Computed values

We ran r2SCAN on Th2Pt5In4 (space group R3m) and found that its mean atomic volume is 22 Å³ per atom. We ran PBE on H3B7O9 (space group R3) and found that its mean atomic volume is 27 Å³ per atom. When Mg5SeS4 (space group R-3m) is calculated with r²SCANh, the mean atomic volume is 18 Å³ per atom. When Zr5TaC3 (space group P31m) is calculated with r2SCAN, the mean atomic volume is 17 Å³ per atom.